{"formula": "Zn2SnO4 (P4122) with Ge replacing 6.25% of the Zn atoms, i.e. 1.5×10²¹ Ge atoms per cm³", "case": "r2SCAN cell dimensions of the dopant-free crystal, periodic neutral dopants on 4-coordinate sites with O ligands, local point group 2, spin-orbit effects excluded", "xc": "HSE06 on r2SCAN geometries", "remark": "not checked against measurements; another form is close in energy, and other methods may prefer it", "calculated band center of the Ge s-derived in-gap state above the valence band edge [eV]": 2.30, "calculated Ge s gap-state band bottom, measured from the valence-band maximum [eV]": 2.12, "calculated top of the in-gap Ge s band above the valence band maximum [eV]": 2.37, "fractional occupation of the Ge s level in the band gap [%]": 100, "Ge localization of the in-gap Ge-s level [%]": 31}